YHf4Ni5 (space group P4/mmm)
functional: r²SCAN
index of refraction at 193 nm: 1.448

BRu6ScTi (space group #119)
functional: LAK
electronic density of states near the Fermi level (within about 0.4 eV): 1.107 states/eV per atom

OPbTi3 (space group #221)
functional: r²SCAN
magnetization M: 0.81 μB/atom

Ba3MgTa2O9 (space group P-3m1), at 6 GPa
functional: GGA-PBEsol
electron band mass: 0.65 mₑ

PbSe5Sr4 (space group #139), using the Sr4PbS5 cell parameters
functional: HSE
calculated band gap: 1.57 eV

C4Hf4Nb (space group #87), (001) biaxial strain, ε = -1%
functional: r²SCAN
a-axis length: 7.183 Å
c-axis lattice parameter: 4.648 Å
mass density: 11.84 g/cm^3
average nearest-neighbor distance: 2.190 Å
shortest Hf–neighbor distance in the first coordination shell: 2.184 Å
maximum first-shell bond length around hafnium: 2.343 Å

AlCaPt2 (space group #123)
functional: GGA-PBEsol
remark: without LO-TO splitting
maximum zone-center phonon frequency (no LO-TO splitting): 320 cm-1

C4H6I2N2Zn (space group #63), at a pressure of 4 GPa
functional: rVV10
remark: doubtful
harmonic average of the effective mass of holes over crystal directions: 0.748 mₑ

potassium metathiosilicate (space group #12)
functional: SG4
ΔE_f: -1.08 eV per atom

Hf3TaS2Te5Se (space group Pm), +3% biaxial strain in the (010) plane
functional: HSE06+D3(BJ)
electronic density of states near the Fermi level (within about 0.4 eV): 0.297 states/eV per atom
total energy per atom referenced to zero strain: 12.02 meV per atom
mean in-plane stress (negative in compression): 2.354 GPa

NiP3Si2 (space group #8), Cm site ordering
functional: HSE
remark: doubtful: it includes the strain energy of another functional's geometry
ΔE_f: -0.24 eV per atom

CoSnTe4Tl2 (space group #121)
functional: HSE
magnetization M: 0.00 μB/atom